| crystal | symmetry | system | method | surface formation energy [J m-2] |
|---|---|---|---|---|
| Ba2P (001) | Fd-3m, cubic | 6.6-Å-thick slab | DFT-PBEsol | 0.32 |
| HoAu2In (110) | Fm-3m, cubic | 4.9-Å-thick slab | MACE-MPA-0 (machine-learned potential) | 0.73 |